| compound | method | remark | log10 of the forward rate constant in s⁻¹ (200 °C) | log10 of the forward rate constant in s⁻¹ (300 °C) | log10 of the forward rate constant in s⁻¹ (400 °C) |
|---|---|---|---|---|---|
| the reaction CCHCHCHC* → CHCHCHC* + C* on Al/Sc-terminated Al3Sc(111) | harmonic transition-state theory on rev-vdW-DF2 | this method missed its lab check on barriers | -0.2 | 2.1 | 3.7 |